ordered In<sub>0.75</sub>Ga<sub>0.25</sub>Se<sub>0.5</sub>S<sub>0.5</sub> (Pm) by PBE+D3(BJ) -> bulk modulus 29 GPa
Pt<sub>6</sub>CoPdSi<sub>8</sub> (Pm) by SevenNet-0 (machine-learned potential) -> bulk modulus 161 GPa
ZrTi<sub>2</sub>N<sub>3</sub> (Immm) by PET-MAD-S 1.6 (machine-learned potential) -> bulk modulus 240 GPa
Cs<sub>3</sub>KAg<sub>2</sub>SbBi (Pm) by PET-MAD-S 1.6 (machine-learned potential) -> bulk modulus 15 GPa
ordered Sn<sub>0.5</sub>Si<sub>0.5</sub>C (P-4m2) by DFT-PBEsol -> bulk modulus 175 GPa
ordered Sn<sub>0.25</sub>Si<sub>0.25</sub>Ge<sub>0.5</sub>O<sub>2</sub> (P-1) by rigid-ion Morse (force field) -> bulk modulus 270 GPa
Ni<sub>2</sub>Al<sub>5</sub> (C2/m) by EAM (force field) (remark: doubtful: it relaxed to a cell whose proportions differ from the given one's by over 8%) -> bulk modulus 125 GPa
TiPdCdZn (Pmm2) by PET-MAD-S 1.6 (machine-learned potential) -> bulk modulus 110 GPa
ordered Mg<sub>0.8</sub>Cd<sub>0.2</sub>S (I-4m2) by PET-OMAD-S (machine-learned potential) -> bulk modulus 57 GPa
Zr<sub>3</sub>Ti<sub>4</sub>PdSi<sub>8</sub> (Pm) by MACE-MPA-0 (machine-learned potential) -> bulk modulus 134 GPa
Al<sub>4</sub>P<sub>2</sub>S<sub>3</sub> (P-6m2) by PET-OMAD-S (machine-learned potential) -> bulk modulus 85 GPa
ordered Hf<sub>0.5</sub>Zr<sub>0.5</sub>N (P-6m2) by DFT-PBEsol -> bulk modulus 275 GPa
Si4GeSn3 (R3m) by MACE-MPA-0 (machine-learned potential) -> bulk modulus 69 GPa
ordered ZrAs<sub>0.25</sub>P<sub>1.75</sub> (Pm) by PET-OMat-S (machine-learned potential) -> bulk modulus 119 GPa
ScZnAlO<sub>4</sub> (R3m) by SevenNet-l3i5 (machine-learned potential) -> bulk modulus 175 GPa
In2Ga4As5P (Cm) by SevenNet-l3i5 (machine-learned potential) -> bulk modulus 56 GPa
CdPSe<sub>3</sub> (R-3) by PET-OMAD-S+D3(BJ) (machine-learned potential) -> bulk modulus 38 GPa
Zr<sub>3</sub>CN<sub>2</sub> (P-3m1) by DFT-PBEsol -> bulk modulus 256 GPa
PtCuAl<sub>3</sub> (P3m1) by DFT-PBE -> bulk modulus 124 GPa
BaAg<sub>2</sub>GeSe<sub>4</sub> (I222) by MACE-MPA-0 (machine-learned potential) -> bulk modulus 30 GPa
NiAgAl<sub>2</sub> (R-3m) by EAM (force field) (remark: doubtful: it relaxed to a cell whose proportions differ from the given one's by over 8%) -> bulk modulus 104 GPa
Ir<sub>3</sub>Co<sub>8</sub>Ni<sub>3</sub> (P3m1) by PET-OMat-S (machine-learned potential) -> bulk modulus 202 GPa
OsRu3P8 (C2/m) by DFT-PBEsol -> bulk modulus 213 GPa
ordered Ga<sub>0.2</sub>Al<sub>0.8</sub>P (I-4) by SevenNet-l3i5+D3(BJ) (machine-learned potential) -> bulk modulus 92 GPa